Simulation summary

Task: estimate the evGW@r2SCAN result for Hf₂Ni₂AlAs (space group I4̄2d) (+2% strain along the [001] axis, no transverse cell relaxation).
Answer: computed Eg^dir 1.136 eV

Task: estimate the LC-ωPBE result for KRhGeS₄ (space group Imma).
Answer: computed VBM–CBM gap 5.57 eV

Q: What does r2SCAN give for AgCuMgSiSe₄ (space group I4̄)?
A: The absorption edge at α = 10 μm⁻¹ is 2.390 eV, the power reflection coefficient at 589 nm is 25.08 %, the n at 589 nm is 2.987, the extinction coefficient at 589 nm is 0.228, the n at 193 nm is 2.300 and the extinction coefficient at 193 nm is 1.645.

Q: What does PBEsol+DMFT give for BaCoZnAl (space group R3m)?
A: The computed VBM–CBM gap is 0.00 eV.

Q: What does PET-OMat-S (machine-learned potential) give for Co₃GaAl₂In (space group C2/m) (-4.5% biaxial (001) strain at constant perpendicular cell length)?
A: The total energy per atom referenced to zero strain is 67.97 meV atom⁻¹ and the average in-plane stress (σxx + σyy)/2 (tensile > 0) is -19.28 GPa.

Q: What does PBEsol give for AuGaO₂ (space group P6₃/mmc)?
A: The average volume per atom is 12.0 Å³ per atom.

Q: What does HSE06 give for LaLu₅IrTe₂ (space group Amm2)?
A: The computed VBM–CBM gap is 0.00 eV.

Q: What does N12 give for BaBi₂O₆ (space group C2/c)?
A: The computed VBM–CBM gap is 1.23 eV.
When BaBi2O6 (PbSb2O6 type, P-31m) is measured, the band gap is 1.93 eV.

Task: estimate the PET-MAD-S 1.6 (machine-learned potential) result for TlPbI₃ (space group Pnma).
Answer: lowest optical phonon frequency at Γ (imaginary shown as negative) 12.19 cm^-1

Task: estimate the r2SCAN result for cubic perovskite BaMoO₃.
Answer: density of states within about 0.2 eV of the Fermi energy 0.384 states/eV per atom, arithmetic mean of the Voigt and Reuss shear moduli 101.7 GPa, Young's modulus E in the Hill approximation 259.8 GPa, elastic modulus C11 346.6 GPa, elastic modulus C12 118.2 GPa and elastic modulus C44 94.16 GPa
Measurements on it find a shear modulus of 94 GPa (cubic perovskite).

Q: What does PET-OMat-S (machine-learned potential) give for TiFe₆Ge₄Si₂ (space group P6/mmm)?
A: The heat of formation is -0.31 eV atom⁻¹.

Task: estimate the PBEsol result for Mg₂Hg₂SSe₃ (space group P3m1) (remark: without LO-TO splitting).
Answer: highest Γ-point phonon frequency 341 cm^-1